Simulation summary

Compound  System  Method  Result
isolated neutral B–Tc atom pair  most stable electronic state found  scalar-relativistic r2SCAN  highest occupied orbital energy (0.4 Å apart) -4.11 eV; highest occupied orbital energy (0.45 Å apart) -3.78 eV; highest occupied orbital energy (0.5 Å apart) -3.53 eV; highest occupied orbital energy (0.6 Å apart) -3.22 eV; highest occupied orbital energy (0.7 Å apart) -3.06 eV; highest occupied orbital energy (0.8 Å apart) -2.98 eV
isolated neutral Ar–Te atom pair  most stable electronic state found  scalar-relativistic r2SCAN  highest occupied orbital energy (0.25 Å apart) -1.19 eV; highest occupied orbital energy (0.3 Å apart) -2.67 eV; highest occupied orbital energy (0.35 Å apart) -3.19 eV; highest occupied orbital energy (0.4 Å apart) -3.08 eV; highest occupied orbital energy (0.45 Å apart) -3.14 eV; highest occupied orbital energy (0.5 Å apart) -3.11 eV
isolated neutral Cl–I atom pair  most stable electronic state found  scalar-relativistic r2SCAN  highest occupied orbital energy (2 Å apart) -6.32 eV; highest occupied orbital energy (2.2 Å apart) -6.72 eV
an isolated pair of neutral N and Rh atoms  lowest electronic state found  scalar-relativistic r2SCAN  highest occupied orbital energy (0.15 Å apart) -6.04 eV; highest occupied orbital energy (0.2 Å apart) -3.89 eV; highest occupied orbital energy (0.25 Å apart) -3.96 eV; highest occupied orbital energy (0.3 Å apart) -4.16 eV; highest occupied orbital energy (0.35 Å apart) -4.21 eV; highest occupied orbital energy (0.4 Å apart) -4.24 eV
isolated neutral Ne–I atom pair  most stable electronic state found  scalar-relativistic r2SCAN  highest occupied orbital energy (0.2 Å apart) -2.69 eV; highest occupied orbital energy (0.25 Å apart) -3.10 eV; highest occupied orbital energy (0.3 Å apart) -3.95 eV; highest occupied orbital energy (0.35 Å apart) -1.46 eV; highest occupied orbital energy (0.4 Å apart) -1.70 eV; highest occupied orbital energy (0.45 Å apart) -1.88 eV
isolated neutral Cd–Ba atom pair  most stable electronic state found  scalar-relativistic r2SCAN  highest occupied orbital energy (1.4 Å apart) -3.27 eV; highest occupied orbital energy (1.5 Å apart) -3.21 eV; highest occupied orbital energy (1.6 Å apart) -3.14 eV; highest occupied orbital energy (1.8 Å apart) -2.96 eV; highest occupied orbital energy (2 Å apart) -2.77 eV; highest occupied orbital energy (2.2 Å apart) -2.59 eV
isolated neutral Ag–Ir atom pair  most stable electronic state found  scalar-relativistic r2SCAN  highest occupied orbital energy (0.4 Å apart) -3.97 eV; highest occupied orbital energy (0.45 Å apart) -4.53 eV; highest occupied orbital energy (0.5 Å apart) -5.21 eV; highest occupied orbital energy (0.6 Å apart) -6.04 eV; highest occupied orbital energy (0.7 Å apart) -5.63 eV; highest occupied orbital energy (0.8 Å apart) -5.40 eV
isolated neutral Ti–Mn atom pair  most stable electronic state found  scalar-relativistic r2SCAN  highest occupied orbital energy (1.1 Å apart) -3.09 eV; highest occupied orbital energy (1.2 Å apart) -3.15 eV; highest occupied orbital energy (1.3 Å apart) -3.29 eV; highest occupied orbital energy (1.4 Å apart) -3.47 eV; highest occupied orbital energy (1.5 Å apart) -3.10 eV; highest occupied orbital energy (1.6 Å apart) -4.00 eV
isolated neutral Kr–Sn atom pair  most stable electronic state found  scalar-relativistic r2SCAN  highest occupied orbital energy (1.3 Å apart) -3.55 eV; highest occupied orbital energy (1.4 Å apart) -3.55 eV; highest occupied orbital energy (1.5 Å apart) -3.56 eV; highest occupied orbital energy (1.6 Å apart) -3.57 eV; highest occupied orbital energy (1.8 Å apart) -3.63 eV; highest occupied orbital energy (2 Å apart) -3.72 eV
isolated neutral C–W atom pair  most stable electronic state found  scalar-relativistic r2SCAN  highest occupied orbital energy (0.5 Å apart) -2.91 eV; highest occupied orbital energy (0.6 Å apart) -3.69 eV; highest occupied orbital energy (0.7 Å apart) -3.89 eV; highest occupied orbital energy (0.8 Å apart) -3.49 eV; highest occupied orbital energy (0.9 Å apart) -4.05 eV; highest occupied orbital energy (1 Å apart) -3.97 eV
isolated neutral In–Xe atom pair  most stable electronic state found  scalar-relativistic r2SCAN  highest occupied orbital energy (0.8 Å apart) -3.02 eV; highest occupied orbital energy (0.9 Å apart) -2.25 eV; highest occupied orbital energy (1 Å apart) -2.17 eV; highest occupied orbital energy (1.1 Å apart) -2.35 eV; highest occupied orbital energy (1.2 Å apart) -2.50 eV; highest occupied orbital energy (1.3 Å apart) -2.60 eV
isolated neutral Mo–Sb atom pair  most stable electronic state found  scalar-relativistic r2SCAN  highest occupied orbital energy (1.4 Å apart) -3.76 eV; highest occupied orbital energy (1.5 Å apart) -3.62 eV; highest occupied orbital energy (1.6 Å apart) -3.61 eV; highest occupied orbital energy (1.8 Å apart) -4.47 eV; highest occupied orbital energy (2 Å apart) -5.00 eV; highest occupied orbital energy (2.2 Å apart) -5.19 eV
isolated neutral Hg–Tl atom pair  most stable electronic state found  scalar-relativistic r2SCAN  highest occupied orbital energy (2.8 Å apart) -3.18 eV
isolated neutral B–Si atom pair  most stable electronic state found  scalar-relativistic r2SCAN  highest occupied orbital energy (1.3 Å apart) -6.23 eV; highest occupied orbital energy (1.4 Å apart) -5.90 eV; highest occupied orbital energy (1.5 Å apart) -5.58 eV; highest occupied orbital energy (1.6 Å apart) -5.67 eV
isolated neutral Na–Br atom pair  most stable electronic state found  scalar-relativistic r2SCAN  highest occupied orbital energy (0.2 Å apart) -4.60 eV; highest occupied orbital energy (0.25 Å apart) -3.93 eV; highest occupied orbital energy (0.3 Å apart) -2.92 eV; highest occupied orbital energy (0.35 Å apart) -3.62 eV; highest occupied orbital energy (0.4 Å apart) -3.87 eV; highest occupied orbital energy (0.45 Å apart) -4.38 eV
isolated neutral B–Mo atom pair  most stable electronic state found  scalar-relativistic r2SCAN  highest occupied orbital energy (1.5 Å apart) -4.60 eV; highest occupied orbital energy (1.6 Å apart) -4.03 eV